Simulation summary

Crystal; Space group; Method; Formation energy with respect to competing phases [meV per atom]; Fermi-level density of states [per eV per atom]
Co4BeGaSi2; P4/mmm; r2SCAN meta-GGA; 58; 0.23
In2Pt3Sr; P6mm; r2SCAN meta-GGA; 4; 0.25